DFT results

| Formula | Case | Functional | Remark | Reactant complex energy with respect to the isolated molecule and the empty glass [eV] |
|---|---|---|---|---|
| organosilicate glass (SiCOH) in porous form (methyl:Si = 2:3, cell formula Si₂₇C₁₈O₄₅H₅₄) | reaction Si-O + HBr → Si-Br + H-O of one molecule with one Si-O bond, attack on Si bonded to 3 O and 1 C, cleaving one 1.64 Å bond to O that bridges 2 Si at 133°, site chosen for low TS energy | r²SCAN on r²SCAN+rVV10 geometries | not checked against measurements; the glass is a bond-switching model | -0.23 |
| hydrogenated amorphous silicon carbonitride (a-SiCN:H, 39 at.% H, Si₃₆N₂₂C₂₈H₅₄ cell) | reaction Si-N + HCl → Si-Cl + H-N of one molecule with one Si-N bond, at one 1.79 Å bond picked for a low product and as typical, with the attacked Si bonded to 4 N, and the leaving N to 3 Si at angles of 112° and 127° to the bond | rev-vdW-DF2 on r²SCAN+rVV10 geometries | not checked against measurements; the glass is a bond-switching model | -0.33 |